DFT results

[rVV10] Hf3ZrS5Te3 (space group Pm), neutral Te vacancy (VTe) (next to 1 Hf and 2 Zr), 24-atom simulation cell, with respect to the elemental phases (remark: doubtful): energy of formation = 2.6 eV